DFT results

SrIrNiZn (space group R3m), (11-20) surface, 6.3 Å film
functional: HSE
DOS near EF (about ±0.2 eV): 0.424 states/eV per atom

magnesium acetylide (MgC2) (space group P42/mnm), tellurium-on-magnesium substitution, 6.25% Te
functional: r²SCAN
cell parameter a: 3.982 Å
unit-cell parameter c: 4.920 Å
average of the 2 shortest interatomic distances from the doping site: 2.298 Å
relative change in mean atomic volume: 2.536 %

cobalt distannide (CoSn2) (space group I4/mcm), (101)-oriented surface, 6.1 Å film
functional: GGA-PBEsol
average nearest-neighbor distance: 2.575 Å
film thickness (nucleus to nucleus): 4.713 Å
shortest nearest-neighbor distance: 2.529 Å

3R-NbSe2 (space group R3m), S substituting for Se (site 1 of 2), 1 in 32
functional: r2SCAN+SOC
remark: doubtful: the cells may differ in a second way, such as a distortion that only some of them made, so their differences needn't come from the stated change
DOS near EF (about ±0.4 eV): 0.643 states/eV per atom

TaRh2 (space group I41/amd), (001) surface, 17.9 Å film
functional: LDA
WF: 5.0 eV

MgAl2Se4 (space group I-4)
functional: r²SCAN
cell parameter a: 5.771 Å
unit-cell parameter c: 10.75 Å

ZrMoSi4C6 (space group Pmm2)
functional: GGA-PBEsol
DOS near EF (about ±0.4 eV): 0.191 states/eV per atom

AuHgS (space group C2/m)
functional: r²SCAN
calculated Eg^dir: 1.057 eV

AgCu3Al3 (space group R3m)
functional: EAM (force field)
remark: without LO-TO splitting
highest phonon wavenumber at q = 0 (without LO–TO splitting): 289 cm⁻¹

RhPt2CuNi4 (space group I4/mmm)
functional: HSE
net spin moment: 0.7 μ_B/atom

foordite (tin niobate), zirconium-on-niobium substitution, 25% Zr
functional: r²SCAN
cell parameter a: 17.10 Å
lattice parameter b: 4.957 Å
unit-cell parameter c: 5.634 Å
average of the 6 shortest interatomic distances from the doping site: 2.111 Å
relative change in mean atomic volume: 1.728 %

In3Al2As5 (space group C2/m), neutral missing aluminum atom, 30-atom cell, from the pure elements
functional: HSE
remark: doubtful: it includes the strain energy of another functional's geometry
E_f: 2.0 eV

BaSrIr4CuSb3 (space group I212121)
functional: GGA-PBEsol
volume: 21 Å3/atom

Nb3WMn8 (space group P3m1), Cu substituting for Mn (site 2 of 4), 1 in 24
functional: MS1
DOS near EF (about ±0.4 eV): 1.210 states/eV per atom

molybdenum diarsenide (MoAs2) (space group Cmc21), (010)-oriented surface, 11.7 Å film
functional: GGA-PBEsol
WF: 4.8 eV

CrNi2 (space group I4/mmm), (001) surface, 16.0 Å film
functional: HSE
WF: 4.3 eV